Q: What does r2SCAN meta-GGA give for PbCuAs2O7 (space group P21/c)?
A: The sizes of spin moments (with spin-orbit coupling, Cu) is 0.70 μB.